Computed values

crystal; symmetry; theory; r2SCAN Eg w/o SOC [eV]
Na3Sn2TaSe6; C2/m; r²SCAN; 0.36
C8H10O4; P2_1/c; r²SCAN; 2.19
SrIn2As2; P63/mmc; r²SCAN; 0.12
CdCl6; P-1; r²SCAN; 2.68
C14H19N3; P21; r²SCAN; 3.26
SrTe2; I4/mcm; r²SCAN; 0.55
C20H31N8O11V3Zn2; P1; r²SCAN; 2.60
RbMgBO3; P2_13; r²SCAN; 5.13
Na2AgMgBr5; Cmc2_1; r²SCAN; 3.22
C12H20; P-1; r²SCAN; 4.18
NaMg4P3; R-3m; r²SCAN; 1.73
Na2MgSn2S6; C2/m; r²SCAN; 2.05
RbAgMoO4; P21/m; r²SCAN; 3.07
Rb3AgTe2; R-3c; r²SCAN; 2.38
Cs2AgYI6; Fm-3m; r²SCAN; 3.13
Y2InNpO8; Cmmm; r²SCAN; 1.18